Pd3Au (I4/mmm), (100) surface, 9.8 Å film / DFT-PBEsol / density of states N(E) averaged over approximately EF ± 0.2 eV 1.596 states/eV per atom
ZrCuP2 (100) surface (P4/nmm), t_film = 3.6 Å / DFT (r2SCAN) (remark: doubtful) / density of states N(E) averaged over approximately EF ± 0.2 eV 0.497 states/eV per atom
FeWBaP2 (100) surface (I-4m2), t_film = 3.8 Å / DFT (r2SCAN) / density of states N(E) averaged over approximately EF ± 0.2 eV 0.496 states/eV per atom / electron spin polarization in an energy window around EF 16.07 % / largest on-site spin moment 2.560 μB
RhZrAs (10-10) surface (P-62m), t_film = 11.5 Å / DFT (r2SCAN) (remark: doubtful: the cell's symmetry or starting geometry may have kept it from a lower structure) / density of states N(E) averaged over approximately EF ± 0.2 eV 0.613 states/eV per atom
SnPd2Hf, (110)-oriented slab, about 9 Å thick, with magnesium in place of the outermost hafnium / DFT (r2SCAN) / density of states N(E) averaged over approximately EF ± 0.2 eV 0.511 states/eV per atom
Au4RhY5 (P4/mmm) / HISS / density of states N(E) averaged over approximately EF ± 0.2 eV 0.476 states/eV per atom
BaMg5Pt2 (Immm), (010) surface, 4.1 Å film / DFT (r2SCAN) (remark: doubtful) / density of states N(E) averaged over approximately EF ± 0.2 eV 0.548 states/eV per atom
NiLaSiN (100) surface (P4/nmm), t_film = 9.5 Å / hybrid DFT (HSE06) / density of states N(E) averaged over approximately EF ± 0.2 eV 0.329 states/eV per atom